Formula	Symmetry	Case	Functional	Remark	Formation energy [eV]
Ga3PAsSb	P-4m2	neutral native phosphorus interstitial, 24-atom cell, chemical potentials of the pure elements	PBEsol	-	2.15
Pb4SSe2Te	P-1	neutral sulfur-site vacancy, 32-atom cell, chemical potentials of the pure elements	LDA	doubtful	2.25
Ba4Sr4Ca5	P-1	neutral Ca-on-Ba antisite, 26-atom cell, from the pure elements	r²SCAN+SOC	doubtful: it includes the strain energy of another functional's geometry	-0.01
InNi5P	P4/mmm	neutral indium-site vacancy, 28-atom cell, chemical potentials of the pure elements	HSE06	doubtful: it includes the strain energy of another functional's geometry	3.58